Calculated properties

| crystal | symmetry | theory | result |
|---|---|---|---|
| calcium metatantalate | C2/m | DFT (r2SCAN) | first-neighbor distance r(Ta–O) 1.82 Å; first-neighbor distance r(Ca–O) 2.35 Å |
| Al(SO4)F | C2/c | DFT (r2SCAN) | first-neighbor distance r(S–O) 1.47 Å; first-neighbor distance r(Al–F) 1.80 Å |
| ZrLi<sub>2</sub>TeO<sub>6</sub> | R3 | DFT (r2SCAN) | first-neighbor distance r(Te–O) 1.91 Å; first-neighbor distance r(Li–O) 1.99 Å; first-neighbor distance r(Zr–O) 2.05 Å |
| Sr<sub>2</sub>CuO<sub>5</sub>C | I4/m | DFT (r2SCAN) | first-neighbor distance r(C–O) 1.28 Å; first-neighbor distance r(Cu–O) 1.95 Å; first-neighbor distance r(Sr–O) 2.50 Å |
| sekaninaite (Al<sub>4</sub>Fe<sub>2</sub>Si<sub>5</sub>O<sub>18</sub>) | - | r2SCAN+U | first-neighbor distance r(Si–O) 1.58 Å; first-neighbor distance r(Al–O) 1.71 Å; first-neighbor distance r(Fe–O) 2.14 Å |
| yttrium metaborate | Ibam | DFT (r2SCAN) | first-neighbor distance r(B–O) 1.33 Å; first-neighbor distance r(Y–O) 2.38 Å |
| BiLa<sub>3</sub>O<sub>6</sub> | R-3 | DFT (r2SCAN) | first-neighbor distance r(Bi–O) 2.37 Å; first-neighbor distance r(La–O) 2.38 Å |
| SrCu(SeO3)2 | C2/c | DFT (r2SCAN) | first-neighbor distance r(Se–O) 1.67 Å; first-neighbor distance r(Cu–O) 1.92 Å; first-neighbor distance r(Sr–O) 2.58 Å |
| Co<sub>3</sub>Rb<sub>2</sub>S<sub>4</sub> | Ibam | DFT (r2SCAN) | first-neighbor distance r(Co–S) 2.29 Å; first-neighbor distance r(Rb–S) 3.43 Å |
| V6Al2C | Immm | DFT (r2SCAN) | first-neighbor distance r(V–C) 1.97 Å; first-neighbor distance r(V–Al) 2.66 Å |
| Fe3(SO4)2(OH)5·2H2O | P1 | r2SCAN+U+rVV10 | first-neighbor distance r(H–O) 0.97 Å; first-neighbor distance r(S–O) 1.46 Å; first-neighbor distance r(Fe–O) 1.94 Å |
| ZrSrSi<sub>2</sub>O<sub>7</sub> | P2<sub>1</sub>/c | DFT (r2SCAN) | first-neighbor distance r(Si–O) 1.61 Å; first-neighbor distance r(Zr–O) 2.00 Å; first-neighbor distance r(Sr–O) 2.55 Å |